First-principles data

At the HSE06 on r2SCAN+rVV10 geometries level, a van der Waals bilayer of MoSSe in AbA BcB registry with the S sides of its two S-Mo-Se layers facing each other (+2% in-plane biaxial strain, sites labeled bottom to top, uppercase for anions and lowercase for cations) (remark: not checked against measurements) shows a splitting of the top two valence bands at K of 67 meV and a mean electrostatic potential at the upper layer's atoms minus the lower's of -63.8 mV.
At the rev-vdW-DF2 with spin-orbit coupling level, a van der Waals bilayer of WSSe in AbA BcB registry with the Se sides of its two Se-W-S layers facing each other (+4% in-plane biaxial strain, sites labeled bottom to top, uppercase for anions and lowercase for cations) (remark: not checked against measurements) shows a splitting of the top two valence bands at K of 68 meV and a mean electrostatic potential at the upper layer's atoms minus the lower's of -53.6 mV.